Compound & Symmetry & Case & Method & Remark & Result \\
\hline
Ag2 Ti1 & Cmmm & - & rSCAN & - & net spin moment 0.6 μB per atom \\
ordered MgAl0.5Ga1.5O4 & R-3m & - & PET-MAD-S 1.6 (machine-learned potential) & - & volume 10 Å^3/atom \\
Pd1 Ta2 & P4/nmm & - & MACE-MPA-0 (machine-learned potential) & - & min. optical phonon freq. at Γ (imag. as negative) 76.29 cm^-1 \\
Ga1 Ge1 Mo6 & Pm-3 & - & vdW-DF2 & - & average DOS within approximately ±0.4 eV of the Fermi level 0.484 states/eV per atom \\
lanthanum indate & P21/m & - & DFT (PBEsol) & - & computed E_g^dir 2.673 eV \\
Fe5 Hf1 & F-43m & 2.5 GPa & PET-OMat-S (machine-learned potential) & - & volume 13 Å^3/atom \\
V3 W1 & P4/mmm & - & PBEsol+DMFT & - & maximum long-time d-shell magnetic moment in the paramagnetic phase 0.392 μB; instantaneous d-shell moment (maximum over sites) 1.919 μB; quasiparticle mass renormalisation 1.284 \\
cubic perovskite calcium ferrate(IV) & - & - & HSE06 hybrid DFT & - & volume 11 Å^3/atom \\
Ga2 In1 Zr1 & I-4m2 & cell parameters taken from ZrInAl2 & SCAN & - & computed band-gap energy 0.0 eV \\
Sr2SnO4 & Cmce & at 2.5 GPa & rigid-ion Morse (force field) & doubtful & min. optical phonon freq. at Γ (imag. as negative) -79.31 cm^-1 \\
Pd1 Pt1 Se4 & C2/m & (100) biaxial strain, ε = +0.75% & r2SCAN+D3(BJ) & - & volume 20 Å^3/atom \\
ordered Sn0.25Si0.75 & Imm2 & - & r2SCAN meta-GGA & - & volume 23 Å^3/atom \\
Au1 In1 Sn1 & P42/mmc & - & SCAN+rVV10 & - & average DOS within approximately ±0.2 eV of the Fermi level 0.288 states/eV per atom; relative energy vs. the F-43m polymorph 1.42 meV/atom \\
ordered Cd0.4Zn0.6S0.4Se0.6 & R3m & - & r2SCAN+D4 & - & CBM effective mass 0.14 m₀ \\
Mo1 Si2 Zr1 & P21/m & - & r2SCAN meta-GGA & - & average nearest-neighbor distance at the 7-coordinate Mo site 2.617 angstrom \\
AlTiPt6 & P4/mmm & - & HSE06 hybrid DFT & - & average DOS within approximately ±0.2 eV of the Fermi level 0.408 states/eV per atom \\